First-principles data

compound & space group & theory & remark & ΔE$_{f}$ [eV per atom] \\
\hline
ScHfCuZn & #99 & HSE & doubtful: it includes the strain energy of another functional's geometry & -0.2 \\
TaNb2AsBi2 & Imm2 & GGA-PBEsol & - & 0.0 \\
Sn$_{2}$SSe$_{2}$Te & #156 & HSE06+D3(BJ) & - & -0.4 \\
Ni$_{2}$AuIn & #123 & LDA & - & -0.1 \\
K$_{2}$Li$_{2}$ZrSe$_{4}$ & #12 & r²SCAN & - & -1.5 \\
LiZnAs & #129 & PET-MAD-S 1.6 (machine-learned potential) & - & -0.6 \\
BeZnGe$_{2}$As$_{4}$ & #121 & GGA-PBEsol & - & -0.1 \\
Pb$_{4}$HgSTe$_{4}$ & #160 & r²SCAN & - & -0.4 \\
Sc$_{3}$ZrAs$_{2}$ & #115 & HSE & doubtful: it includes the strain energy of another functional's geometry & -1.1 \\
Mg$_{3}$PtCu$_{2}$ & #123 & HSE & - & -0.4 \\
CdRu$_{2}$Al$_{3}$ & #123 & LDA & - & -0.5 \\
HfTi$_{4}$ZrN$_{6}$ & #123 & optB88-vdW & doubtful: it includes the strain energy of another functional's geometry & -2.0 \\
Na2YInO4 & P2/m & r²SCAN & - & -2.4 \\
BaSr$_{2}$Tl$_{3}$Sn$_{3}$H$_{3}$ & #146 & PBEsol+D3(BJ) & - & -0.4 \\
GaIn$_{4}$AsN$_{4}$ & #8 & HSE & - & 0.0 \\
Si3GeSn2 & P3m1 & r²SCAN & - & 0.1 \\